According to r2SCAN+rVV10, the reaction Hf-N + HF → Hf-F + H-N of one molecule with one Hf-N bond in amorphous phase of Hf₂Si₂O₅N₂ (at one 2.33 Å bond picked for a low transition state, with the attacked Hf bonded to 3 N and 2 O, and the leaving N to 2 Si and 2 Hf at angles of 85°, 87° and 141° to the bond, in the product) (remark: a learned potential made the glass; other bonds change too; the molecule falls apart with no barrier; the attacked bond doesn't fully break) has a Bader atomic charge Q of the attacked hafnium centre of 2.51 e, a net Bader charge on the departing N of -2.02 e, a net Bader charge on the reacting molecule's F of -0.80 e and a net atomic charge of the transferred H from Bader analysis of 0.48 e. At the r2SCAN+rVV10 level, the reaction Hf-O + HF → Hf-F + H-O of one molecule with one Hf-O bond in amorphous phase of HfO₂ (at one 1.92 Å bond picked for a low transition state and for a low product, with the attacked Hf bonded to 7 O, and the leaving O to 2 Hf at an angle of 113° to the bond, before the molecule comes) (remark: a learned potential made the glass) shows a Bader atomic charge Q of the attacked hafnium centre of 2.59 e and a net Bader charge on the departing O of -1.23 e. At the r2SCAN+rVV10 level, the reaction Hf-O + NH3 → Hf-NH2 + H-O of one molecule with one Hf-O bond in amorphous phase of HfSiO₄ (reaction product at one 1.93 Å bond chosen for a low-energy saddle point, where the attacked Hf had 6 O neighbours and the leaving O had 2 Hf, its other bond lying at 144° to this one) (remark: a learned potential made the glass; other bonds change too; the attacked bond doesn't fully break) shows a Bader atomic charge Q of the attacked hafnium centre of 2.61 e, a net Bader charge on the departing O of -1.29 e, a net Bader charge on the reacting molecule's N of -1.43 e and a net atomic charge of the transferred H from Bader analysis of 0.66 e. According to r2SCAN+rVV10, the reaction Hf-O + H2O → Hf-OH + H-O of one molecule with one Hf-O bond in amorphous HfAl2O5 (at one 2 Å bond picked as typical, with the attacked Hf bonded to 7 O, and the leaving O to 1 Al and 2 Hf at angles of 103° and 121° to the bond, at the transition state) (remark: a learned potential made the glass; other bonds change too; the attacked bond doesn't fully break) has a Bader atomic charge Q of the attacked hafnium centre of 2.62 e, a net Bader charge on the departing O of -1.43 e, a net Bader charge on the reacting molecule's O of -1.32 e and a net atomic charge of the transferred H from Bader analysis of 0.66 e.